First-principles data

PBEsol+U run on HfO8TiVZr (space group Cmm2) (remark: doubtful: it includes the strain energy of another functional's geometry) finished: HfZr2TiO8–HfV2TiO8 mixing energy (Cmm2 endmembers as reference) = 15.02 meV/atom